ωB97M-V with measured sublimation enthalpies run on the reaction Mo(PhMe)2(g) + 6 CH3CH2OH(g) → Mo(s) + 6 CH3CHO(g) + 7 C2H4(g) (remark: this method missed its lab check) finished: heat of reaction at 298 K (ΔH) = 5.20 eV